Simulation summary

interstitial O in a non-crystalline In-Ga-Zn mixed oxide (In:Ga:Zn = 1:1:2 by moles of metal), at a site where it rests at charge 0 as a peroxide ion, with O bonded to Zn at 2.01 Å, In at 2.17 Å, and O bonded to Zn at 1.97 Å, In at 2.29 Å by r2SCAN (remark: a learned potential made the glass; not checked against measurements, and a related check on crystals missed; one site in one model; includes a lasting rearrangement of the glass) => E(0/2-) - E$_{VBM}$ 0.57 eV
ordered Hf$_{0.5}$Zr$_{0.5}$O$_2$ (P2$_1$), phosphorus interstitial defect (P$_\text{i}$), an ordered alloy by DD-RSH-CAM (remark: a lower state may be missing; this method missed its lab check) => E(3+/+) - E$_{VBM}$ 4.22 eV, E$_{CBM}$ - E(3+/+) 2.53 eV, E(+/-) - E$_{VBM}$ 4.47 eV, E$_{CBM}$ - E(+/-) 2.27 eV
monoclinic O$_2$Zr (P2$_1$/c), oxygen-site tellurium (TeO), in its lowest form at each charge by HSE06 (remark: not checked against measurements) => E(2+/0) - E$_{VBM}$ 3.01 eV, pressure derivative of the (+2/0) level position above the valence-band maximum -18 meV/GPa, d(E$_C$ − E$_T$)/dp, +2/0 level 14 meV/GPa
beta-Si3N4 (P63/m), vacancy of N, in its lowest form at each charge by HSE06 (remark: its two charges lie on unlike sites or axes; not checked against measurements) => E(0/-) - E$_{VBM}$ 3.00 eV, pressure derivative of the (0/-1) level position above the valence-band maximum -4 meV/GPa, d(E$_C$ − E$_T$)/dp, 0/-1 level 18 meV/GPa
C_Se defect in freestanding single-layer 2H-WSe$_2$ at +4% biaxial strain by rev-vdW-DF2 (remark: such values missed their lab check) => E(0/-) - E$_{VBM}$ 1.15 eV, E$_{CBM}$ - E(0/-) -0.06 eV, (0/-1) charge transition level relative to the vacuum level -4.27 eV
interstitial O in a non-crystalline In-Ga-Zn mixed oxide (In:Ga:Zn = 1:3:6 by moles of metal), at a site where it rests at charge 0 as a peroxide ion, with O bonded to Ga at 1.92 Å, Zn at 2.13 Å, Zn at 2.19 Å, and O bonded to Zn at 2.08 Å, Ga at 2.08 Å by HSE06 (remark: a learned potential made the glass; not checked against measurements, and a related check on crystals missed; one site in one model; includes a lasting rearrangement of the glass) => E(0/2-) - E$_{VBM}$ 1.26 eV
monoclinic HfO$_2$, oxygen-site selenium (SeO), on the O site with 3 Hf neighbours at a mean 2.08 Å, net spin 0 μB at charge 0 and 1 μB at charge -1 by r2SCAN (remark: one charge would lose its carrier to a band; this method missed its lab check) => E(0/-) - E$_{VBM}$ 4.66 eV, E$_{CBM}$ - E(0/-) -0.07 eV
4H-CSi (P6$_3$mc), fluorine–vacancy defect pair (FC–VC), in its lowest form at each charge by DD-r2SCAN (remark: its two charges lie on unlike sites or axes; not checked against measurements) => E(+/0) - E$_{VBM}$ 2.24 eV, pressure derivative of the (+1/0) level position above the valence-band maximum 7 meV/GPa, d(E$_C$ − E$_T$)/dp, +1/0 level -4 meV/GPa
2H-MoSe$_2$ (P6$_3$/mmc), chlorine interstitial defect (Cl$_\text{i}$) by DD-RSH-CAM (remark: a lower state may be missing; this method missed its lab check) => E(+/-) - E$_{VBM}$ 0.28 eV, E$_{CBM}$ - E(+/-) 1.11 eV
h-BN, nitrogen-site phosphorus (PN) by G0W0@r2SCAN + r2SCAN+rVV10 relaxation energies (remark: a charge may not be stable; may be too deep; the host's gap may be too narrow; not converged with the cell's size; not checked against measurements) => E(-/2-) - E$_{VBM}$ 5.96 eV
tetragonal BaO$_3$Ti, barium-site yttrium (YBa) by HSE06 (remark: the perfect host is probably unstable at 0 K; the host's gap is unsure; this method missed its lab check) => E(+/0) - E$_{VBM}$ 3.33 eV, E$_{CBM}$ - E(+/0) 0.04 eV
α-Al$_2$O$_3$ (R$\bar{3}$c), ruthenium interstitial defect (Ru$_\text{i}$), net spin 1 μB at charge +1 and 2 μB at charge 0 by HSE06 (remark: the spin is unsure) => E(+/0) - E$_{VBM}$ 6.22 eV, E$_{CBM}$ - E(+/0) 1.90 eV
alpha-quartz GeO$_2$ (P3$_1$21), germanium-site zinc (ZnGe) by r2SCAN with HSE06 band edges + a polaron self-interaction correction (remark: may be too deep; the host's gap may be too narrow; the carriers probably lie mostly on the host's atoms) => E(-/2-) - E$_{VBM}$ 3.52 eV, E$_{CBM}$ - E(-/2-) 1.96 eV
tungstenite (S$_2$W) (P6$_3$/mmc), tungsten-site rhodium (RhW) by G0W0@r2SCAN + r2SCAN+rVV10 relaxation energies (remark: less sure for a partly filled d or f shell; a charge may not be stable; a lower state may be missing; not converged with the cell's size; not checked against measurements) => E(-/2-) - E$_{VBM}$ 1.57 eV
cubic diamond (C), substitutional lithium (LiC) by r2SCAN with HSE06 band edges (remark: an unsure finite-size correction; the host's gap may be too narrow) => E(-/2-) - E$_{VBM}$ 3.44 eV, E$_{CBM}$ - E(-/2-) 1.86 eV, E(2-/3-) - E$_{VBM}$ 4.47 eV, E$_{CBM}$ - E(2-/3-) 0.83 eV
diamond-cubic Ge, aluminum interstitial defect (Al$_\text{i}$) by DD-RSH-CAM + a hydrogenic model with r2SCAN's band mass (remark: an unsure finite-size correction; a lower state may be missing; spin-orbit coupling matters here, and is left out; too shallow, from the light mass at Γ; this method missed its lab check) => E(+/0) - E$_{VBM}$ 0.71 eV, E$_{CBM}$ - E(+/0) 0.00 eV
W substitutional at the Hf site of freestanding single-layer 1T-HfS$_2$ by dielectric-dependent range-separated hybrid r2SCAN (remark: such values missed their lab check) => E(2+/+) - E$_{VBM}$ 0.66 eV, E$_{CBM}$ - E(2+/+) 2.40 eV, (+2/+1) charge transition level relative to the vacuum level -6.84 eV, E(+/0) - E$_{VBM}$ 1.19 eV, E$_{CBM}$ - E(+/0) 1.87 eV, (+1/0) charge transition level relative to the vacuum level -6.31 eV
interstitial Pt inside the layer in free-standing monolayer 2H-MoS2 by HSE06 (remark: the same atoms are lower as another defect; a charge is only barely stable; such values missed their lab check) => E(2+/+) - E$_{VBM}$ 0.02 eV, E$_{CBM}$ - E(2+/+) 2.20 eV, (+2/+1) charge transition level relative to the vacuum level -6.35 eV
wurtzite GaN (P63mc), interstitial Ru by G0W0@r2SCAN + r2SCAN relaxation energies (remark: a lower state may be missing; less sure for a partly filled d or f shell; a charge may not be stable; the host's gap may be too narrow; not converged with the cell's size; not checked against measurements) => E(0/-) - E$_{VBM}$ 3.44 eV
wurtzite AlN, boron–carbon defect pair (BAl–CN), in its lowest form at each charge by HSE06 (remark: not checked against measurements) => E(0/-) - E$_{VBM}$ 1.97 eV, pressure derivative of the (0/-1) level position above the valence-band maximum 4 meV/GPa, d(E$_C$ − E$_T$)/dp, 0/-1 level 40 meV/GPa
rhodium interstitial in amorphous Al$_2$O$_3$, mean over cells' lowest sites by PBEsol on r2SCAN geometries (remark: not checked against measurements; a learned potential made the glass) => E(3+/2+) - E$_{VBM}$ 0.58 eV
β-Ga$_2$O$_3$ (C2/m), lithium–nitrogen defect pair (LiGa–NO), in its lowest form at each charge by DD-r2SCAN (remark: not checked against measurements) => E(3+/2+) - E$_{VBM}$ 2.32 eV, pressure derivative of the (+3/+2) level position above the valence-band maximum -25 meV/GPa, d(E$_C$ − E$_T$)/dp, +3/+2 level 70 meV/GPa
hafnon (HfO$_4$Si), oxygen–silicon divacancy (VO–VSi), in its lowest form at each charge by HSE06 (remark: not checked against measurements) => E(2-/3-) - E$_{VBM}$ 6.15 eV, pressure derivative of the (-2/-3) level position above the valence-band maximum 14 meV/GPa, d(E$_C$ − E$_T$)/dp, -2/-3 level 10 meV/GPa
CO on Se's site in free-standing monolayer InSe by rev-vdW-DF2 (remark: the same atoms are lower as another defect; such values missed their lab check) => E(+/0) - E$_{VBM}$ 0.47 eV, E$_{CBM}$ - E(+/0) 0.99 eV, (+1/0) charge transition level relative to the vacuum level -5.68 eV, E(0/-) - E$_{VBM}$ 1.62 eV, E$_{CBM}$ - E(0/-) -0.15 eV, (0/-1) charge transition level relative to the vacuum level -4.54 eV